DD-r2SCAN + one-dimensional multiphonon theory with HSE06 coupling run on beta-Ga2O3 [C2/m], Zr on Ga's site next to a vacancy of O, on the Ga site with 6 O neighbours at a mean 2.00 Å and the O site with 3 Ga neighbours at a mean 1.87 Å, net spin 0 μB at charge +1 and 1 μB at charge 0 (remark: the pair isn't bound at some charges; other routes probably dominate; such values missed their lab check badly, and real capture can be far faster) finished: direct nonradiative multiphonon electron capture cross section at room temperature, initial charge state +1 = 2.4e-19 cm²
transition-state theory on RPBE//r2SCAN+rVV10 run on clean GaAs (110) facet, reaction AsH3(g) → AsH2* + H* (dissociative adsorption; AsH2 goes to the Al atom and H to the As atom) at two bonded surface atoms (bare Al and bare As), 1.35 nm² slab cell (remark: r2SCAN+rVV10 missed its lab check on barriers; a higher saddle may lie on the way) finished: log10 of the rate in s⁻¹ per unoccupied site for gas-phase reactant at 1 Torr crossing the barrier at 400 °C = -3.2, log10 of the rate in s⁻¹ per unoccupied site for gas-phase reactant at 1 Torr crossing the barrier at 550 °C = -2.1, log10 of the rate in s⁻¹ per unoccupied site for gas-phase reactant at 1 Torr crossing the barrier at 700 °C = -1.2
harmonic transition-state theory on rev-vdW-DF2 run on dissociation of adsorbed CH3CH2OH into adsorbed CH2CH2OH and H on C6H6-precovered Mo(110) (1.7 C6H6 per nm²), simulation cell of 1.75 nm² in the surface plane (remark: this method missed its lab check on clean surfaces' barriers; any barrier to entering the layer is left out) finished: log₁₀ of the reaction probability per gas-surface collision at 300 °C, without blocking by the layer = -3.0
harmonic transition-state theory on rev-vdW-DF2 run on reaction Ru(CH3)Cp(CO)2* + O* → Ru(CH3)(CO)2* + cyclo[CH(O)CHCHCHCH]* on Ru(0001) (remark: this method missed its lab check on barriers; a ligand is bound by another atom than usual; only an estimate, as no saddle converged) finished: lg(k_rev/s⁻¹) at 300 °C, site-normalised, unit coverages = 1.2
r²SCAN run on a-InGaZnO (In:Ga:Zn = 2:1:2), O atom (bonded to 2 In and 1 Ga; 3.99 Å from the defect) at an O vacancy holding one H (charge +1; as H on metal; the missing O was bonded to 2 In and 1 Zn; nearest metals In at 2.0 Å, Zn at 2.1 Å, In at 2.1 Å, Zn at 2.9 Å and Ga at 3.6 Å) (remark: not checked against measurements; a learned potential made the glass; without the cell's charged background, about 0.2 eV higher per unit of positive charge; with the core hole its sign may differ) finished: initial-state O 1s core-level binding energy shift relative to the O average in the defect-free film = -0.03 eV, initial-state O 1s core-level binding energy shift relative to the same atom in the defect-free structure = 0.00 eV
r²SCAN run on a-InGaZnO (In:Ga:Zn = 2:3:1), O atom (bonded to 2 Ga and 1 Zn; 2.99 Å from the defect) at an O vacancy holding one H (charge +1; as H on metal; the missing O was bonded to 3 In; nearest metals In at 2.0 Å, In at 2.1 Å, In at 2.4 Å, Ga at 3.1 Å and Zn at 3.3 Å) (remark: such values missed their lab check; a learned potential made the glass) finished: nuclear quadrupole coupling constant C_Q of ¹⁷O = 5.84 MHz, EFG tensor asymmetry = 0.12
r2SCAN+rVV10 run on hydroxylated wurtzite ZnO(10-10) with 3.0 terminal OH, 3.0 bridging OH and 3.0 H2O per nm², reaction O-H* + ZnEt2 → O-ZnEt* + C2H6 (first ligand exchange), 1.34 nm² slab cell finished: transition-state interatomic distance of the H–C bond made in the reaction = 1.41 Å, transition-state interatomic distance of the Zn–O bond made in the reaction = 1.98 Å, R(O-H) in the transition-state geometry, bond broken = 1.26 Å, R(Zn-C) in the transition-state geometry, bond broken = 2.11 Å, lower bound on ν‡ (imaginary mode, absolute value) = 1093 cm^-1
rev-vdW-DF2 run on bare RuO2(110), ordered monolayer of the carboxylic acid C19H38O2 (R-COOH → RCOO* + H*, R = octadecyl, H* on a surface anion), 3.4 molecules per nm², 2 per cell (remark: r2SCAN+rVV10's magnetism here may be an artefact; without spin, though the layer may be magnetic) finished: number of tail bonds in the gauche conformation = 0 per cell, mean count of surface attachment bonds = 1.5 per molecule, average distance from the adsorbate's O to the surface Ru atoms it is bonded to = 2.09 Å
r2SCAN+rVV10 run on rock salt AlN with In on 12.5% of the cation sites and Y on 12.5% of the cation sites, stress-free, one quasi-random Al36In6Y6N48 cell finished: crystal volume per cation-sublattice site = 19.43 Å³
ωB97X-D3(BJ) run on gas-phase oxidative addition of SiHCl3 to RhCl3 to form RhH(SiCl3)Cl3 (remark: a species has a lower, rearranged form; the bond is only partly broken in the product) finished: separation in the product of the silicon and hydrogen atoms whose bond was cleaved = 1.88 Å, Si-H Mayer BO (cleaved bond, product) = 0.28, interatomic distance R(Rh-Si) of the newly created bond in the product = 2.27 Å, Mayer's bond order for the new rhodium-silicon bond in the reaction product = 0.83, interatomic distance R(Rh-H) of the newly created bond in the product = 1.53 Å, Mayer's bond order for the new rhodium-hydrogen bond in the reaction product = 0.63
HSE06 ΔSCF run on SiO2 film on the GaN(1-100) substrate, O atom (bonded to 2 Si at 1.66 to 1.85 Å and 1 Ga at 1.93 Å; 4.0 Å from the defect's centre; 0.5 Å into the amorphous SiO2 from the interface) at an O vacancy (charge +2; 1.4 Å into the amorphous SiO2 from the interface) in a stack (remark: atoms' shifts narrowly missed their lab check; one small model of the interface; not converged with the cell's size) finished: O 1s BE shift vs. the same atom without the defect = 2.89 eV
transition-state theory on PBEsol with r2SCAN+rVV10's prefactor run on single B adatom on clean MgO(100) (remark: the same calculation in r2SCAN+rVV10 missed its lab check on barriers) finished: hopping rate per path in the easiest direction at 25 °C = 4.4e-08 s⁻¹, hopping rate per path in the easiest direction at 100 °C = 0.00052 s⁻¹, hopping rate per path in the easiest direction at 250 °C = 24 s⁻¹, hopping rate per path in the easiest direction at 400 °C = 9300 s⁻¹
DD-PBE0 on HSE06 geometries run on rutile (TiO2), V(O) center, charge 0, spin 1, about C1 symmetry, nucleus: O with 3 Ti at 1.88 to 1.98 Å, 8.35 Å from the atom with the most spin finished: isotropic ¹⁷O HFCC = 3.06 MHz, anisotropic ¹⁷O hyperfine coupling constant b (A∥ = a + 2b) = -1.53 MHz, Voronoi spin population of the atom = 0.016 electrons
optB88-vdW//rev-vdW-DF2 run on reaction TiCpCl3* → TiCl3* + (Cp)* on Si-terminated C54-TiSi2(111) precovered with 3.3 (Cp) per nm², simulation cell of 1.82 nm² in the surface plane (remark: the same calculation in rev-vdW-DF2 missed its lab check on clean surfaces' barriers; only an estimate, as no saddle converged) finished: energy barrier for the surface reaction from the adsorbed initial state = 2.52 eV, TS energy vs. gas-phase reactant = 1.67 eV
optB88-vdW//rev-vdW-DF2 run on dissociation of adsorbed CH2CHN(CH2)CH2 into adsorbed CH2CHNCH2 and CH2 on the Al-terminated Ni2Al3(10-11) surface (remark: not checked against measurements) finished: ΔE_rxn (species adsorbed separately) = -0.99 eV
HSE run on a Ga vacancy near the interface of Al2O3 on In0.5Ga0.5As(110), 1.0 Å into the In0.5Ga0.5As from interface 1, the upper (110) face of In0.5Ga0.5As against Al2O3, at a site bonded to 3 As + 1 O (remark: one site in one model) finished: total spin moment in charge state -1 = 0.00 μB, smallest O-As spacing across the vacancy for defect charge -1 = 3.17 Å
ωB97X-D3(BJ) run on gaseous RhH(NH2)2(CO)3 finished: μ_tot = 2.59 D
detailed balance with unit sticking on rev-vdW-DF2 run on Al(CH3)ClI adsorbed on Al/Cu-terminated η2-CuAl(001) (axes b < c < a) (remark: this method missed its lab check on binding energies) finished: desorption rate constant at 200 °C, log10(k/s⁻¹) = -4.3, desorption rate constant at 300 °C, log10(k/s⁻¹) = -0.5, desorption rate constant at 400 °C, log10(k/s⁻¹) = 2.1
r2SCAN molecular dynamics run on a-SiO2 surface with 4.1 Si-CH3 moieties per nm², one impact of a neutral 25 eV Kr atom, incident along the normal, on a line that passes 0.98 Å from H 1.2 Å above the top and 1.54 Å from H 1.4 Å above the top, slab at 0 K (remark: one trajectory, not a mean; a learned potential made the glass) finished: Kr projectile depth at deepest penetration (from the topmost host atom, positive downward) = 3.86 Å, nearest approach of the impinging particle to any carbon atom = 2.26 Å, nearest approach of the impinging particle to any hydrogen atom = 1.90 Å, nearest approach of the impinging particle to any oxygen atom = 2.50 Å, nearest approach of the impinging particle to any silicon atom = 2.03 Å
HSE run on alpha-Al2O3 [R-3c, no. 167], W(Al) center, total magnetization (μB): 1 for q = -2, 0 for q = -3 (remark: one charge is never the lowest (negative U); a lower state was found; such values missed their lab check) finished: relaxation energy in charge state -2, from the equilibrium geometry of charge state -3 = 1.73 eV, relaxation energy in charge state -3, from the equilibrium geometry of charge state -2 = 1.58 eV
r2SCAN ΔSCF on r2SCAN+rVV10 geometries run on bare amorphous HfO2, O atom (in OH; bonded to H, and to Hf of the surface; accepting an H bond from O) of reacted H2O (split into OH (on Hf) and H (on O)), coverage 0.84 per nm² (remark: its lab check passed, but had no case like this; one small patch, and a learned potential made the glass; other products may be lower) finished: binding energy Eb of the oxygen 1s level with respect to the vacuum level of the surface without adsorbates (calibrated to one measured line) = 536.76 eV, EB(O 1s) − EB(substrate O 1s) = 1.16 eV, O 1s initial-state shift vs. the substrate line = -0.01 eV, final-state contribution to the O 1s core-level shift relative to the substrate peak = 1.17 eV
HSE06 on r2SCAN geometries run on amorphous In-Ga-Zn oxide (In:Ga:Zn = 1:3:2), In atom (bonded to 5 O; 2.67 Å from the defect) at interstitial H (charge +1; as a hydroxyl; nearest metals Zn at 2.5 Å, Zn at 2.5 Å, In at 2.6 Å, In at 2.7 Å and In at 2.8 Å) (remark: such values missed their lab check, which had only other elements; a learned potential made the glass) finished: ¹¹⁵In C_Q = -250 MHz
PBEsol ΔSCF on HSE06 geometries run on amorphous Al2O3 film on amorphous InGa3Zn2O8, Al atom (bonded to 1 H at 1.64 Å and 3 O at 1.72 to 1.78 Å; bonded to the added H; 1.8 Å into the amorphous Al2O3 from the interface) at an O vacancy with added 2 H (charge +2; 0.1 Å into the amorphous Al2O3 from the interface) in a stack (remark: atoms' shifts narrowly missed their lab check; one small model of the interface; includes a wider rearrangement of the stack; the frozen core made Al's shifts 12% off in test molecules) finished: Al 2p chemical shift from the average binding energy in the bulk-like region of the amorphous Al2O3 in the absence of the defect = 0.48 eV, Al 2p core-level shift in the initial-state approximation, relative to the average for atoms inside the amorphous Al2O3 in the absence of the defect = 0.73 eV, core-hole relaxation contribution to the Al 2p chemical shift vs. the defect-free a-Al2O3 interior average = -0.25 eV
r2SCAN on HSE06 geometries run on m-ZrO2, C(O)-Ti(Zr) complex, charge -1, spin 1/2, on the O site with 4 Zr at a mean 2.21 Å, about C1 symmetry, nucleus: C with 1 Ti at 1.99 Å and 3 Zr at 2.26 to 2.35 Å, part of the defect and with the most spin (remark: this charge is never the stable one) finished: Voronoi spin population of the atom = 0.692 electrons
r2SCAN molecular dynamics run on ML MoS2:F (F in place of S, 2.9 per nm²), recoil ejection of MoF from the surface, 14.24 eV recoil along the outward surface normal applied to MoF as a unit, bridging ligands included, 5 Mo-S and 1 F-Mo surface bonds, Mo 1.53 Å beneath the topmost atom, 1.40 nm² supercell, T = 0 K, single MD trajectory finished: backward pull on the MoF unit 117.69 fs into the trajectory = 1.76 eV/Å, backward pull on the MoF unit 142.1 fs into the trajectory = 1.82 eV/Å, backward pull on the MoF unit 168.25 fs into the trajectory = 1.33 eV/Å, backward pull on the MoF unit 204.14 fs into the trajectory = 0.77 eV/Å, backward pull on the MoF unit 249.91 fs into the trajectory = 0.32 eV/Å
r2SCAN ΔSCF run on amorphous In-Ga-O with In:Ga = 1:1, O atom (neighbours Ga at 1.94 Å (which has 4 O), Ga at 1.95 Å (4 O), Ga at 2.17 Å (5 O), In at 2.25 Å (5 O)), defect-free quenched configuration #8 (remark: not checked against measurements; a learned potential made the glass) finished: O 1s chemical shift in binding energy, referenced to the average of all O sites in the defect-free film = 0.81 eV
ωB97M-V on a saddle from the learned potential OrbMol-v2 run on gas-phase ligand-exchange reaction TiF4 + Ga(CH3)3 → Ti(CH3)F3 + Ga(CH3)2F (remark: not checked against measurements; DFT didn't confirm this saddle) finished: TS electronic energy relative to the isolated reactants (singlet surface, step 2 of 2) = -4.2 kJ mol⁻¹
LAK on r2SCAN geometries run on amorphous In-Ga-Zn oxide (In:Ga:Zn = 5:1:6), O atom (bonded to 1 In and 2 Zn; 3.62 Å from the defect) at an O vacancy holding two H (charge +2; as one H on metal and a hydroxyl; the missing O was bonded to 1 In and 2 Zn; nearest metals Zn at 1.9 Å, Zn at 2.0 Å, In at 2.2 Å, Zn at 2.7 Å and Zn at 3.1 Å) (remark: such values missed their lab check; a learned potential made the glass) finished: nuclear quadrupole coupling constant C_Q of ¹⁷O = 3.90 MHz
r2SCAN+rVV10 run on amorphous SiOCN with 11% H (modelled as Si40O40N18C10H14), reaction Si-O + CH3OH → Si-OCH3 + H-O of one molecule with one Si-O bond, at one 1.6 Å bond picked as typical, with the attacked Si bonded to 3 O and 1 C, and the leaving O to 2 Si at an angle of 120° to the bond (remark: this method missed its lab check on reaction energies; the glass is a bond-switching model; other bonds change too; the attacked bond doesn't fully break) finished: overall reaction energy from the free gas molecule and guest-free glass to the product (negative if downhill) = 1.68 eV
transition-state theory on rev-vdW-DF2//r2SCAN+rVV10 run on rebonded SB step model of otherwise clean Si(001)-(2 × 1), reaction BH2* → BH* + H* (decomposition of an adsorbed fragment; the group's H moves to a surface Si atom that is three or more bonds from its site, and its B atom bonds to a surface Si atom that is two bonds from its site) at two neighbouring rebonded atoms at a step's foot (Si-BH2 and Si-H), 4.73 nm² slab cell (remark: r2SCAN+rVV10 missed its lab check on barriers; a bare dimer is flat rather than buckled in some state; a spin crossing wasn't calculated; its electronic state is in doubt; the steps were kept buckled, though a level form with spins is lower in some methods; the surface rearranged as it relaxed) finished: log10[k(400 °C)/s⁻¹] = -2.3, log10[k(600 °C)/s⁻¹] = 1.3, log10[k(800 °C)/s⁻¹] = 3.6, log10[k(1000 °C)/s⁻¹] = 5.2
GGA-PBEsol run on Rh [Fm-3m, no. 225], substitutional V on the Rh site at the 1/2⟨110⟩ edge dislocation, dislocation with b = 1/2⟨110⟩ lying along ⟨112⟩ in the (111) slip plane, defect–image distance 9.3 Å along the line finished: V nearest-neighbour distance at the dislocation core = 2.50 Å, Löwdin charge on V at the dislocation core = 0.37 e, distance of the lowest-energy site from the dislocation core centre = 0.9 Å, ΔV/V (Voronoi) of its most favorable site in the clean core = -1.9 %
r²SCAN run on In2O3 (Ia-3) doped with rhenium to 9.5×10²⁰ cm⁻³ (3.12% of the indium sites), periodic dopant array (neutral), site among 6 O, lattice not relaxed for doping (undoped r2SCAN), site symmetry -3 (remark: not checked against measurements) finished: average bond length around Re = 2.056 Å, deviation of the rhenium position from the ideal site = 0.00 Å, magnetic moment per impurity atom = 2.99 μB, average nearest-neighbor distance of the replaced atom in the undoped crystal = 2.183 Å, average relative change in lattice parameter for an unconstrained cell = 0.047 %, doping-induced linear strain coefficient β (ε = βN) = 0.49 Å³